crystal	symmetry	functional	longitudinal speed of sound in a polycrystal [km/s]	transverse speed of sound in a polycrystal [km/s]	elastic Debye temperature [K]
In2GaP2As	Cm	DFT (PBEsol)	4.804	2.664	304.8
Zn₄La₄Si₃Ge	C2	DFT (PBEsol)	5.067	3.063	361.2
NaCdAs	F-43m	PET-OMAD-S (machine-learned potential)	3.831	2.179	253.1
Ni₄NbTaZr₂Ge₈	I4mm	DFT (PBEsol)	5.496	3.094	414.4
Be₃MgPo₄	P4̄3m	DFT (PBEsol)	3.310	1.785	196.7
Mg₄SeO₃	Pm3̄m	vdW-DF2	7.454	4.519	628.6
ZnPdRhMg	F4̄3m	PET-OMAD-S (machine-learned potential)	5.030	2.682	369.8
PdMoTiZr	F4̄3m	SevenNet-0 (machine-learned potential)	4.690	1.375	180.5
AuCuAg₇	Cm	DFT (PBEsol)	3.830	1.664	221.4
CoW₂Mo₃Ta₆	Immm	DFT (PBEsol)	5.004	2.598	343.5
Pt₄La₂Mg₃Ca	C222	DFT (PBEsol)	3.482	1.421	171.8
Zn₂Mg₄S₄TeSe	Cm	DFT (PBEsol)	5.008	2.417	282.7